First-principles data

Within HISS, Ag2HgSnSTe3 in Cc is found to have a calculated band gap Eg of 0.68 eV. Within DFT-PBEsol, Fe2CoAlC in P4/mmm (at 3 GPa) is found to have a volume change of -1.235 %. Within DFT-r2SCAN, Cs2FeSe2O6 in R-3m is found to have a formation energy per atom of -1.35 eV atom⁻¹. LaIrPtSi2 in P4/nmm was studied in DFT (LDA), where its calculated band gap Eg equals 0.00 eV. Within rev-vdW-DF2, cubic KOsO3 is found to have an average volume per atom of 12.0 Å³ per atom. Within DFT-PBEsol, TiCo4Ge3 in I4/mmm is found to have an average DOS within approximately ±0.2 eV of the Fermi level of 0.911 states/eV per atom, a DOS spin polarization near EF of -47.35 %, an isotropic shear modulus μ (Hill approximation) of 30.19 GPa, a Hill Young's modulus EH of 85.85 GPa, an elastic stiffness c11 of 267.2 GPa and an elastic stiffness c12 of 119.5 GPa. Within DFT-r2SCAN, CaLiGa3 in I-4m2 is found to have a bulk modulus K of 53 GPa. Within DFT-r2SCAN, Zr2Sn in P63/mmc (in the unit cell of Ti2Sn) is found to have a mean nearest-neighbour (NN) spacing of 2.757 Å and an average first-shell bond length around the Zr site of 2.989 Å. Within AM05, Rh2Pt4In7Sn in Pm is found to have an average DOS within approximately ±0.4 eV of the Fermi level of 0.498 states/eV per atom. NbTiMoS6 in P3m1 (+2% biaxial strain in the (0001) plane, other dimensions held) was studied in vdW-DF-C09 (remark: doubtful: the average over energy may be far from the value at the Fermi level itself, and can even change the other way), where its average DOS within approximately ±0.2 eV of the Fermi level equals 0.505 states/eV per atom. In the lab, unstrained Cs2O (R-3m) shows a band gap of 2.0 eV. Within r2SCAN+D3(BJ), anti-CdCl2-type caesium oxide ((0001) in-plane biaxial strain of +1.5%) is found to have a calculated band gap Eg of 1.47 eV. Within DFT-HSE06, PbSnMgTe3 in C2/m (ordered, space group C2, 57% unlike pairs) is found to have a ρ_calc of 6.556 g/cc and a mean nearest-neighbour (NN) spacing of 3.057 Å. TiWCo5NiAl4 in Pmmm was studied in MACE-MPA-0 (machine-learned potential), where its lowest optical-branch frequency at the BZ center (negative for an imaginary mode) equals 25.47 cm^-1. Within DFT-r2SCAN, Nb3WMo3 in Fmm2 is found to have a lattice parameter along the a axis of 3.204 Å, a lattice parameter b of 4.540 Å, a unit-cell parameter c of 31.95 Å, a ρ_calc of 10.72 g/cc, a mean nearest-neighbour (NN) spacing of 2.747 Å and a distance from niobium to the closest atom in its first coordination shell of 2.778 Å. Sc5GaN6 in C2/m (+3% biaxial strain in the (001) plane) was studied in DFT-HSE06, where its calculated min. direct gap equals 2.358 eV, its reciprocal of the direction-averaged inverse hole effective mass equals 0.409 m_e and its average of the two in-plane principal stresses (tension taken as positive) equals 13.85 GPa. Within DFT-PBEsol, CsInS2 in R-3m is found to have a lowest optical-branch frequency at the BZ center (negative for an imaginary mode) of 55.10 cm^-1. Within DFT-r2SCAN, Sc2Pt8P in P4/mmm (P = 4.5 GPa) is found to have an average volume per atom of 15.4 Å³ per atom. FeCoPBr in Pmm2 was studied in DFT-r2SCAN (remark: doubtful: it includes the strain energy of another functional's geometry), where its formation energy per atom equals 0.10 eV atom⁻¹. Zr5Se6Te4 in P-3m1 was studied in DFT-r2SCAN (remark: doubtful: it includes the strain energy of another functional's geometry), where its formation energy per atom equals -1.36 eV atom⁻¹. LaAuZnSb2 in P3m1 was studied in MS1 (remark: doubtful: it includes the strain energy of another functional's geometry), where its formation energy per atom equals -0.65 eV atom⁻¹. Ag2Sn5 in C2/m was studied in PET-OMat-S (machine-learned potential) (remark: doubtful), where its average volume per atom equals 25.0 Å³ per atom. C12H8AgN5O3 in C2 was studied in vdW-DF, where its calculated band gap Eg equals 1.71 eV. FeCo3Pd3 in Imm2 (P = 8 GPa) was studied in DFT-PBEsol, where its lattice parameter along the a axis equals 2.610 Å, its lattice parameter b equals 3.503 Å, its unit-cell parameter c equals 18.48 Å, its ρ_calc equals 10.85 g/cc, its mean nearest-neighbour (NN) spacing equals 2.462 Å and its distance from cobalt to the closest atom in its first coordination shell equals 2.330 Å. Within DFT-r2SCAN, In3BN2As2 in Cm is found to have an average DOS within approximately ±0.2 eV of the Fermi level of 0.065 states/eV per atom.